compound; symmetry; case; functional; total energy per atom referenced to zero strain [meV atom⁻¹]; average in-plane stress (tensile positive) [GPa]
Nb1 O8 Ti3; Pmm2, no. 25; biaxial ε_∥ = +1.2%, (010) plane; r2SCAN; 2.689; 2.298